wolframite-type ScTaO<sub>4</sub>
functional: DFT-r2SCAN
formation energy: -3.49 eV/atom

LiHAlPO5 (P-1), Si substituting for Al (site 1 of 2), 1 in 4
functional: DFT-PBEsol
total magnetic moment per cell: 0.944 Bohr magnetons
maximum local spin moment: 0.283 Bohr magnetons

rhombohedral V<sub>2</sub>CoNiSi<sub>2</sub>(11-20) (R-3m), film 3.8 angstroms in thickness
functional: DFT-r2SCAN
remark: doubtful
calculated E<sub>gap</sub>: 0.00 eV

triclinic ordered KInAs<sub>0.5</sub>P<sub>0.5</sub> (P-1)
functional: BEEF-vdW
harmonic mean of the directional hole effective masses: 0.859 mₑ

orthorhombic TiTe<sub>5</sub> (Cmcm), 2D slab, thickness 1 layer
functional: PET-OMat-S (machine-learned potential)
remark: doubtful: it includes the strain energy of another functional's geometry
formation energy: -0.36 eV/atom

MgLa2Au3Ga4 (P-4m2), neutral Mg interstitial, 30-atom cell
functional: DFT-r2SCAN
electronic density of states near the Fermi level (within about 0.4 eV): 0.398 states/eV per atom

orthorhombic HfCrCo (Amm2), Co-site Mn (Mn<sub>Co</sub>) (next to 2 Co, 4 Cr and 6 Hf), on 1 of 12 sublattice sites
functional: DFT-HSE06
electronic density of states near the Fermi level (within about 0.4 eV): 0.577 states/eV per atom

rhombohedral YNi<sub>2</sub>CuGa<sub>4</sub>(10-10) (R-3m), film 3.5 angstroms in thickness
functional: N12
remark: doubtful: the cells may differ in a second way, such as a distortion that only some of them made, so their differences needn't come from the stated change
work function Φ: 3.86 eV